Al(CH3)3F(ads) on Rh(111) by RPBE//rev-vdW-DF2 (remark: the same calculation in rev-vdW-DF2 missed its lab check; a bond is so stretched that an adsorbate may be little more than its pieces; a pose with a barely broken bond is lower; some starts fell apart, so it may be short-lived) => energy of formation from Al(s), CH4(g), HF(g) and H2(g) 1.10 eV
O-site F in amorphous In-Zn mixed oxide ([In]:[Zn] = 1:2), averaged over sites, E_F = CBM, ½F2 and ½O2 references by DD-PBE0 (remark: a learned potential made the glass; not checked against measurements; some sites trap no further electrons) => defect formation energy E^f[X^q] for q = +1 -0.96 eV
CCHCH(O)CH2CC(ads) on W(110) by rev-vdW-DF2 (remark: this method missed its lab check) => formation energy referenced to gas-phase CH4, H2O and H2 3.22 eV
CHC(ads) on NiSi(111) with Ni/Si termination by rev-vdW-DF2 (remark: this method missed its lab check) => energy of formation from CH4(g) and H2(g) 3.00 eV